Computed values

Calculations on Si2CGe (Pm) ((001)-plane biaxial strain: -2.25%) with PBEsol yield a longest distance from C to its first shell of neighbours of 1.967 Å and a strain normal to the (001) plane of 1.260 %.